Simulation summary

compound & space group & functional & formation energy from the elements [eV atom⁻¹] \\
\hline
LiB & P6/mmm & DFT-r2SCAN & -0.19 \\